Computed values

According to ωB97X-D3(BJ), the gas-phase oxidative addition Rh(C2H4)Cp + HF → RhH(C2H4)CpF has a Hirshfeld charge on Rh in the product of 0.41 e.